DFT results

Ga_In (q = 0) (site 3 of 5) in ordered In₀.₆₂₅Ga₀.₃₇₅N in Pm (32 atoms/cell) was studied in DFT-HSE06, where its theoretical widest gap near the Fermi level equals 1.313 eV and its theoretical gap between filled and empty levels equals 1.313 eV. Within DFT-PBEsol, V_Sn (q = 0) in SnGeSi₄N₈ in I4̄ (relative to the pure elements, supercell of 56 atoms) is found to have a defect formation energy of 7.77 eV. the (010) NbW₃Mo surface in Fmm2 (6.7 Å slab) was studied in DFT-r2SCAN, where its mean distance to the nearest neighbour equals 2.707 Å, its distance between the film's outermost nuclei equals 4.691 Å and its shortest distance between two atoms equals 2.677 Å. V_I (q = 0) in Cs₃Au₂I in P4/mmm (24 atoms/cell) was studied in DFT-HSE06, where its theoretical widest gap near the Fermi level equals 1.917 eV and its theoretical gap between filled and empty levels equals 0.000 eV. the (001) Ba₂Cu₄Zn₅ surface in C2/m (18.7 Å slab) was studied in DFT-HSE06, where its work function equals 2.98 eV. Within DFT-PBEsol, a neutral Zn-on-P antisite (5-fold site) in Ca2Ir4ZnP3 in P-4m2 (30-atom cell, from the pure elements) is found to have a defect formation energy of 1.43 eV. Be₂Zn₃Se₅ in R3m was studied in DFT-PBEsol, where its theoretical widest gap near the Fermi level equals 1.862 eV and its theoretical gap between filled and empty levels equals 1.862 eV. Within HSE06+D3, an isolated sheet of ordered Hf₀.₈Zr₀.₂Se₂ in C2/m (1L nanosheet) is found to have a mean distance to the nearest neighbour of 2.664 Å, a height between the outermost atoms of 3.123 Å, a lattice constant a of 6.494 Å and a lattice constant b of 18.75 Å.